{"compound": "monoclinic Pd₂Ni₆Ge₇Si", "space_group": "Pm", "system": "(001) in-plane biaxial strain of -1%", "method": "PBEsol", "density of states within about 0.4 eV of the Fermi level [states/eV per atom]": 0.308, "energy relative to the unstrained cell [meV/atom]": 2.286, "mean in-plane stress, positive in tension [GPa]": -2.419}
{"compound": "monoclinic TaPO", "space_group": "P2₁/c", "method": "AM05", "density of states within about 0.4 eV of the Fermi level [states/eV per atom]": 0.367}
{"compound": "Ti3MoCo8", "space_group": "R3m", "method": "PBE", "density of states within about 0.4 eV of the Fermi level [states/eV per atom]": 1.501}
{"compound": "rhombohedral TiCrC₂", "space_group": "R3̄m", "method": "revPBE", "remark": "doubtful", "density of states within about 0.4 eV of the Fermi level [states/eV per atom]": 0.580}
{"compound": "orthorhombic V₂RhCoGe₂", "space_group": "Pmn2₁", "method": "PBE", "density of states within about 0.4 eV of the Fermi level [states/eV per atom]": 0.997}
{"compound": "monoclinic HfPtS₂Te₂", "space_group": "Cm", "method": "PBEsol", "density of states within about 0.4 eV of the Fermi level [states/eV per atom]": 0.263}
{"compound": "tetragonal ZrNb₅CN₅", "space_group": "P4mm", "system": "+0.8% axial strain in the [001] direction", "method": "PBEsol", "density of states within about 0.4 eV of the Fermi level [states/eV per atom]": 0.451, "uniaxial stress, positive in tension [GPa]": 3.992}
{"compound": "orthorhombic Mg₂Cu", "space_group": "Fddd", "method": "LDA", "density of states within about 0.4 eV of the Fermi level [states/eV per atom]": 0.307}
{"compound": "orthorhombic ZrI₅", "space_group": "Cmcm", "method": "PBE+D3(BJ)", "density of states within about 0.4 eV of the Fermi level [states/eV per atom]": 0.522}
{"compound": "AgCu11Al4", "space_group": "P-4m2", "system": "at 6 GPa", "method": "PBE", "density of states within about 0.4 eV of the Fermi level [states/eV per atom]": 0.293}
{"compound": "NiCu", "space_group": "Pmmn", "method": "RPBE", "remark": "doubtful", "density of states within about 0.4 eV of the Fermi level [states/eV per atom]": 1.027, "spin polarisation near the Fermi level [%]": -44.10, "energy relative to the P-6m2 order [meV/atom]": 5.663}
{"compound": "monoclinic Co₃NiGe₂", "space_group": "Pm", "method": "PBEsol", "density of states within about 0.4 eV of the Fermi level [states/eV per atom]": 0.941, "spin polarisation near the Fermi level [%]": -24.36, "largest spin moment on one atom [μB]": 0.655}
{"compound": "hexagonal LaIr₃GeSi", "space_group": "P6/mmm", "method": "PBEsol", "density of states within about 0.4 eV of the Fermi level [states/eV per atom]": 0.294}
{"compound": "Nb3AsP2", "space_group": "Cm", "system": "Cm order with 25% unlike pairs", "method": "TPSS", "density of states within about 0.4 eV of the Fermi level [states/eV per atom]": 0.270}
{"compound": "hexagonal Ag₂V₃S₆Te", "space_group": "P6̄2m", "system": "-2.4% axial strain in the [11̄00] direction", "method": "MS2", "density of states within about 0.4 eV of the Fermi level [states/eV per atom]": 0.434}
{"compound": "Nb4CN3", "space_group": "Pmm2", "method": "PBE", "density of states within about 0.4 eV of the Fermi level [states/eV per atom]": 0.322}